compound	space group	case	experiment	theory	remark	result
Sr2PtO4	Cmmm	-	-	HSE06	-	mass per unit volume 6.154 g/cm3; average nearest-neighbor distance 2.184 Å; a-axis lattice constant 7.366 Å; unit-cell edge length b 9.625 Å; lattice constant c 3.306 Å; mean bond length between the Sr site and its 6 nearest neighbours 2.491 Å
α-BeO	-	under biaxial strain of -1% in the (10-10) plane	-	rMS-RPBEl	-	strain energy 2.203 meV per atom; mean in-plane stress σ∥ (positive = tensile) -4.963 GPa
tetragonal KAg2PSe4	I-42m	-	-	SevenNet-l3i5 (machine-learned potential)	-	incompressibility 27 GPa
NaTlI2	R3m	-	-	PBEsol	-	directional harmonic mean hole mass ⟨1/mh*⟩⁻¹ 0.706 m0; G_VRH 5.41 GPa; isotropic Young's modulus in the Voigt–Reuss–Hill (VRH) scheme 14.64 GPa; elastic constant C11 21.12 GPa; elastic constant C12 10.89 GPa
tetragonal Ga2Al3P5	I-4m2	same cell size and shape as Ga2Al3As5	-	M06	-	calculated minimum direct energy gap 2.614 eV
Nb2O5	C2/m	+1% uniaxial strain along [001]	unstrained Nb2O5 (N, C2/m): highest zone-centre phonon 995 cm⁻¹ (298 K)	PBEsol	without LO-TO splitting	highest phonon wavenumber at q = 0 (without LO–TO splitting) 949 1/cm
hexagonal In2GaAlO6	P-6m2	+2.4% equibiaxial strain in (0001), other strain components zero	-	PBEsol	-	strain energy 16.06 meV per atom; mean in-plane stress σ∥ (positive = tensile) 9.329 GPa
monoclinic CdHgZn2Te4	Cm	-	-	HSE06	without LO-TO splitting	highest phonon wavenumber at q = 0 (without LO–TO splitting) 173 1/cm
tetragonal SrRhNiGa2	I-4m2	-	-	PET-OMat-S (machine-learned potential)	-	average volume per atom 19.1 Å3/atom
cubic Ag7Cu	Fm-3m	-	-	SG4	-	E_form 0.04 eV/atom
RbReCl6	R-3	-0.5% biaxial strain in the (10-10) plane	-	PBEsol	-	density of states within about 0.2 eV of the Fermi energy 0.564 states/eV per atom; spin polarization P close to the Fermi level 99.97 %; max. atomic spin moment ms 1.252 μ_B; strain energy 0.078 meV per atom; mean in-plane stress σ∥ (positive = tensile) -0.112 GPa
tetragonal CuNbAl2	P4/mmm	-	-	PET-OMat-S (machine-learned potential)	-	E_form -0.35 eV/atom